First-principles data

According to HSE06@PBE, the (100) surface of Ga2AlP3 (C2) (11.6 Å film) has an ionisation energy of 5.9 eV.

According to r²SCAN+SOC, the (11-20) surface of trigonal CsTlTe (P3m1, No. 156) (t_film = 9.9 Å) has an ionisation energy of 3.7 eV.

At the mBEEF level, the (10-10) surface of trigonal Cs2PbF6 (P-3m1, No. 164) (t_film = 11.1 Å) shows an ionisation energy of 8.0 eV.

According to DFT-PBEsol, a neutral sulfur monovacancy in a sheet of germanium monosulfide (32-atom supercell) (remark: doubtful) has an ionisation energy of 5.9 eV.

According to DFT-PBEsol, the (001) surface of PtPS (P213) (11.6 Å film) has an ionisation energy of 5.3 eV.

At the DFT-HSE06 level, the (11-20) surface of LaPbSbO6 (P312) (5.5 Å film) shows an ionisation energy of 7.8 eV.

According to DFT-HSE06, the (100) surface of tetragonal Rb2SiH5F (I4mm, No. 107) (t_film = 5.7 Å) has an ionisation energy of 4.9 eV.

According to DFT-HSE06, the (11-20) surface of rhombohedral Mg2Zn3Se4Te (R3m, No. 160) (t_film = 4.1 Å) has an ionisation energy of 6.4 eV.

At the rVV10 level, an atomically thin sheet of triclinic indium(III) telluride (P1, No. 1) (thickness 1 layer) shows an ionisation energy of 5.1 eV.

At the TASK level, the (010) surface of monoclinic Ga2AlP2Sb (Cm, No. 8) (t_film = 8.0 Å) shows an ionisation energy of 5.4 eV.

According to DFT (LDA), the (010) surface of orthorhombic IrPTe (Pca21, No. 29) (t_film = 6.1 Å) has an ionisation energy of 5.3 eV.

According to WC, the (010) surface of orthorhombic Zn3STe2 (Imm2, No. 44) (t_film = 12.4 Å) has an ionisation energy of 5.1 eV.